According to r²SCAN on HSE06 geometries, the Sn(Si) defect in disilicon dinitride oxide (Cmc2_1, No. 36) (charge -1, spin 1/2, about C1 symmetry, nucleus: Si with 1 O at 1.62 Å and 3 N at 1.72 to 1.75 Å, 3.02 Å from the atom with the most spin) (remark: this charge is never the stable one; the isotropic part lacks core polarization) has a ²⁹Si isotropic hyperfine coupling constant of 11.0 MHz and an anisotropic part b of the silicon-29 hyperfine interaction (where A∥ = a + 2b) of -0.81 MHz. At the r²SCAN+rVV10 level, the reaction Zr-O + H2O → Zr-OH + H-O of one molecule with one Zr-O bond in Zr2Al2O7 in non-crystalline form (for cleavage of one typical Zr–O bond of length 2.28 Å, Zr center bound to 8 O, departing O bound to 2 Al and 2 Zr, angles at O of 99°, 102° and 135° to the bond) (remark: a learned potential made the glass; other bonds change too; the highest of 2 saddles; rough, as the saddle's unstable mode wasn't resolved; the attacked bond doesn't fully break; a higher saddle may lie on the way) shows a zero-point correction to ETS, with the free gas and the empty glass as reference of 0.09 eV. According to r²SCAN-D4//PBE0-D3(BJ), the gas-phase reaction Ag(NEtMe) → Ag(NHMe) + C2H4 (remark: not checked against measurements; the program warned about an electronic state) has an enthalpy of activation, ΔH‡, at T = 298 K for one step of 184.8 kJ/mol. According to HSE06+rVV10 on r²SCAN+rVV10 geometries, Mo/1H-MoSe2 monolayer with one upper-face Se monovacancy (one Mo atom, no substrate) (relaxed adsorption geometry, approach from above, periodic sheet of 80 atoms) has a highest occupied level relative to vacuum on the atom side of -5.49 eV and an E_LUMO − E_vac (atom side) of -4.11 eV. At the ωB97M-V//ωB97X-D3(BJ) level, the SbI⁻ + I dissociation channel of isolated SbI2⁻ (remark: not checked against measurements; a ground state's spin is unsure) shows a ΔE of dissociation at 0 K of 2.35 eV. According to PBEsol, t-phase ZrO2 (space group P42/nmc) with 6.25 cation% Sc and 3.12 cation% Mo (zero pressure, one Zr29Sc2MoO64 SQS) (remark: the same calculation in r2SCAN+rVV10 missed its lab check) has a mean static dielectric constant at fixed strain of 45.9, an ε_min^S (static, smallest principal value) of 21.4, a middle principal static relative permittivity at fixed strain of 58.0 and a largest principal static εr at constant strain of 58.4. At the r²SCAN+rVV10 level, a full inhibitor layer of phenylphosphonic acid (bound by PhPO3H2 + OH* → PC6H5O3* + H* + H2O) on a-HfO2 with a surface OH coverage of 6.7 per nm² (in-plane cell area 1.19 nm², areal density of 3.3 molecules/nm²) (remark: one patch of a glass that a learned potential made; the first product reacted further) shows a widest opening diameter with the most weakly bound molecule removed of 2.7 Å. At the r²SCAN+rVV10 level, the F(i) defect in GeAsSe (Pnna, No. 52) shows a dNN(F–As) at q = +1 of 1.76 Å and a dNN(F–Ge) at q = -1 of 1.91 Å. At the B2GP-PLYP-D3(BJ)//ωB97X-D3(BJ) level, the gas-phase dissociative ionization e⁻ + ZnEt2(NHMe2) → ZnEt(NHMe2)⁺ + C2H5 + 2 e⁻ (remark: not checked against measurements) shows a thermodynamic energy threshold E_thr at 0 K of 7.49 eV. According to rev-vdW-DF2, cyclo[C(CH2CH3)CH2CH2CH2CH2] adsorbed on Si-terminated IrSi(011) (axes b < a < c) (remark: this method missed its lab check) has a formation energy with CH4(g) and H2(g) as reference states of 3.95 eV. According to r²SCAN+rVV10//rev-vdW-DF2, the reaction IrO(EtCp)* → Ir(EtCp)* + O* on Ir(111) (remark: this method puts whole depositions too far uphill) has a reaction energy at infinite separation of the adsorbed species of -0.34 eV. According to RPBE on rescaled r²SCAN geometries, a self-supporting film (orientation (110), thickness 0.76 nm) of copper (Fm-3m, No. 225) (slab of 6 atomic layers, ordered O adlayer (5.5 atoms/nm²) on the top surface, 300 K, transport along [1-10]) (remark: not checked against measurements) has a ballistic conductance divided by width (Gb/W) of 7.21 G₀/nm, a conductance per unit cross-section in the ballistic limit of 0.717 ×10¹⁵ S/m², a ratio of ballistic conductance per cross-sectional area to that of the bulk of 0.641, a conductivity ratio σ/σ_bulk assuming equal, constant relaxation times of 0.366 and a ballistic conductance relative to the clean film along the same crystal direction of 0.578. At the PBEsol ΔSCF on r²SCAN+rVV10 geometries level, an Al atom (in AlCl2; bonded to 2 Cl, and to 2 O of the surface) of the adsorbed product of the step O-H* + AlCl3 → O-AlCl2* + HCl on (0001)-oriented wurtzite-phase ZnO, surface-hydroxylated to 5.6 bridging OH groups/nm² (surface coverage 0.92 nm⁻²) (remark: not checked against measurements; the slab has an unscreened polarization field; the product may have lower forms) shows an Al 2p3/2 CLS relative to Al coordinated to 3 Cl in an isolated AlCl3 molecule of -5.14 eV. At the DD-r²SCAN level, P on Ga's site in zinc-blende GaAs (F-43m) (net spin 1 μB at charge +1 and 0 μB at charge 0, in a metastable form at charge 0) (remark: the same atoms are lower as another defect) shows an offset ΔQ of the potential energy curve minima for charge states +1 and 0 of 1.86 amu^½ Å and a largest atomic displacement between the +1 and 0 charge states of 0.08 Å. According to HSE06-D3(BJ)//r²SCAN+rVV10, the etch step (*Si)2(*SiH)SiH + HF(g) + H2O(g) → (*Si)2SiHF + *SiH2 + H2O(g) (HF breaking the Si-Si dimer bond, with H2O as the proton's relay) on Si(100)-(2×1):H with one H on each dimer atom (A = 1.18 nm² per surface cell) (remark: r2SCAN+rVV10 missed its lab check on barriers) has an activation energy from the adsorbed state of 1.27 eV, a TS energy relative to separated reactants of 0.64 eV and a transition-state energy relative to the adsorbed products of 1.94 eV. At the ωB97M-V//ωB97X-D3(BJ) level, the gas-phase ion-pair formation e⁻ + InMe(hfac) → InMe⁺ + hfac⁻ + e⁻ (hfac: hexafluoroacetylacetonato) (remark: not checked against measurements) shows a thermodynamic energy threshold E_thr at 0 K of 6.11 eV.